Computed values

When a fluorine–vacancy defect pair (F_O–Vac_Ga) in beta-gallium(III) oxide (charge -1, spin 1/2, on the Ga site with 4 O at a mean 1.84 Å and the O site with 3 Ga at a mean 1.91 Å, about Cs symmetry, nucleus: Ga with 6 O at 1.96 to 2.04 Å, part of the defect, 3.71 Å from the atom with the most spin) is calculated with HSE06 (remark: the isotropic part lacks core polarization), the principal ⁶⁹Ga hyperfine value (smallest in size) is -1.11 MHz, the principal ⁶⁹Ga hyperfine value (middle in size) is -2.22 MHz and the principal ⁶⁹Ga hyperfine value (largest in size) is -2.27 MHz.

We ran r2SCAN-D4//ωB97X-D3(BJ) on the gas-phase dissociative ionization e⁻ + TiPhCl3 → TiPhCl2⁺ (rearranged) + Cl + 2 e⁻ (remark: not checked against measurements) and found that its thermochemical threshold energy at 0 K is 11.68 eV.

When the phosphorus interstitial (Pᵢ) in IrAl intermetallic (Pm3̄m, No. 221) (energetically preferred site, P with 2 Al and 4 Ir neighbors, referenced to P2 gas) is calculated with PBEsol on rescaled r2SCAN geometries (remark: not checked against measurements; the real crystal is probably full of vacancies, unlike this ideal one; the small cell strains the interstitial, raising its energy), the solution energy (without zero-point energy) is 5.26 eV and the solution energy (with zero-point energy from r2SCAN) is 5.32 eV.

When one W atom on free-standing monolayer 1T-SnS2 with one S vacancy in the upper face is calculated with r2SCAN+rVV10 (remark: not checked against measurements; may not be converged; a trap on the path costs more to leave; from below, a trap on the path costs more to leave), the barrier to pass through the sheet from where it lands (from above) is 0.75 eV and the barrier to pass through the sheet from where it lands (from below) is 0.07 eV.

When a free-standing (001) slab, 0.35 nm thick, of dinickel silicide (Pnma, No. 62) (6 atomic layers thick, terminated on each side by Ni 0.64 Å above the next Si plane before relaxation, current in the [100] direction at 300 K) is calculated with r2SCAN (remark: not checked against measurements), the ballistic conductance per width (Fermi level shifted by -0.2 eV) is 3.33 G₀/nm, the ballistic conductance per width (Fermi level shifted by -0.1 eV) is 3.58 G₀/nm, the ballistic conductance per width (Fermi level shifted by +0.1 eV) is 2.55 G₀/nm and the ballistic conductance per width (Fermi level shifted by +0.2 eV) is 2.23 G₀/nm.

We ran LAK on r2SCAN geometries on an O atom (bonded to 2 In and 1 Zn; 2.47 Å from the defect) at an O vacancy holding one H (charge -1; as H on metal; the missing O was bonded to 3 In and 1 Zn; nearest metals In at 1.7 Å, Zn at 2.0 Å, In at 2.5 Å, In at 2.7 Å and In at 2.8 Å) in amorphous InGaZnO₄ with a low mass density of 5.53 g cm⁻³ (remark: such values missed their lab check; a learned potential made the glass; it may ionize in a larger cell; metals trap two of the electrons, and in HSE06 such forms are almost never as stable as charge +1) and found that its quadrupole coupling C_Q of ¹⁷O is 3.49 MHz.

When the gas-phase reaction PH2(tBu) + H2O → PH2(OH) + isobutane is calculated with transition-state theory on ωB97M-V//PBE0-D3(BJ) (remark: not checked against measurements; the barrier from the reactants' complex may be much higher), the log10 of the rate per molecule in s⁻¹ under 100 Pa of the co-reactant (200 °C) is -30.5, the log10 of the rate per molecule in s⁻¹ under 100 Pa of the co-reactant (300 °C) is -24.7 and the log10 of the rate per molecule in s⁻¹ under 100 Pa of the co-reactant (400 °C) is -20.7.

When an O atom (neighbours Ga at 1.90 Å (which has 4 O), Ga at 1.93 Å (3 O), Zn at 2.12 Å (5 O), In at 2.48 Å (6 O); 2.84 Å from the defect) at an O vacancy (charge +1; the missing O was bonded to 1 In and 2 Ga; nearest metals Ga at 1.7 Å, In at 2.1 Å, Ga at 2.6 Å, Ga at 2.6 Å and Ga at 3.4 Å) in amorphous multicomponent oxide with In, Ga and Zn cations in a mole ratio of 2:3:1 is calculated with LAK on r2SCAN geometries (remark: not checked against measurements; a learned potential made the glass; this form is never the stable one in HSE06), the isotropic ¹⁷O hyperfine coupling is -79.0 MHz, the principal ¹⁷O hyperfine value (smallest in size) is -65.0 MHz, the principal ¹⁷O hyperfine value (middle in size) is -65.0 MHz and the principal ¹⁷O hyperfine value (largest in size) is -107 MHz.

When the γ-line for a rigid shift of 1/6[112̄] on the (111) plane of aluminum arsenide (F4̄3m, No. 216) (glide set, 3% tensile strain normal to the slip plane, including the work done against the constant normal stress) is calculated with PBEsol on r2SCAN geometries (remark: not checked against measurements), the unstable stacking fault energy (relaxed only along the normal) is 1193 mJ/m² and the fault energy after the whole slip (relaxed only along the normal) is 10.8 mJ/m².

We ran HSE06 at r2SCAN's lattice on a zirconium–hydrogen defect pair (Zr_Al–Hᵢ) in alpha-aluminum oxide (R3̄c, No. 167) (charge state 0, C3 symmetry) and found that its bond length H-Zr (at the defect) is 1.725 Å.

We ran RPBE ΔSCF on r2SCAN+rVV10 geometries on an O atom (in CHOS; bonded to C) of reacted COS (turned into CHOS (with H from the slab, on Ru)) on Ru(0001) with one fcc-bound H atom per top-layer Ru atom (surface coverage 0.99 nm⁻²) (remark: its lab check passed, but had no case like this; other products may be lower; a charge-transfer final state, so the main line may lie higher) and found that its core-level O 1s binding energy (from the Fermi level, calibrated to one measured line) is 531.26 eV.

When the reaction Me* → CH2* + H* (ligand's decomposition on a metal; following CH4 → Me* + H) on bare Mo(110) facet (surface cell area 1.12 nm²) is calculated with r2SCAN+rVV10, the activation barrier is 0.68 eV and the reverse barrier is 0.89 eV.